Computed values

Compound, Space group, Case, Functional, Remark, Theoretical band gap [eV]
InGaPAs, Cm, +3% uniaxial strain along [001], DFT-PBEsol, doubtful: the gap is so narrow that the bands may be crossed or inverted, 0.02